compound  system  functional  remark  average tail tilt angle from the surface normal [degrees]
bare W(110) surface  ordered monolayer of the thiol C6HF5S (R-SH → RS* + ½ H2, R = pentafluorophenyl), 4.04 molecules/nm², 2 per cell  rev-vdW-DF2  this kind of calculation missed its lab check; such tilts were far too large  10
bare Re(0001) surface  ordered monolayer of the phosphonic acid C6H7O3P (R-PO(OH)2 → RPO3H* + ½ H2, R = phenyl), 5.08 molecules/nm², 2 per cell  rev-vdW-DF2  this kind of calculation missed its lab check; such tilts were far too large  2.5